| compound | case | method | remark | final kinetic energy E_k of the atoms left behind after a 339 fs simulation [eV] | ΔPE at the last time step (339 fs) [eV] | dissipated energy E_diss from damping that mimics the surrounding solid (end of run, 339 fs) [eV] |
|---|---|---|---|---|---|---|
| uncovered Pt(111) substrate | one impact of a neutral 14.3 eV Xe atom, polar angle of incidence 45°, impact parameters of 1.08 Å and 1.87 Å with respect to two first-layer Pt atoms, surface temperature 0 K | r²SCAN molecular dynamics | one trajectory, not a mean | 2.66 | 2.49 | 1.90 |